DFT results

We ran DFT (r2SCAN) on Ba2CoN2 [I4/mmm] and found that its elastic constant (C11) is 90.9 GPa, its elastic constant (C12) is 39.3 GPa, its elastic constant (C13) is 45.9 GPa, its elastic constant (C33) is 127 GPa, its elastic constant (C44) is 21.2 GPa and its elastic constant (C66) is 39.2 GPa.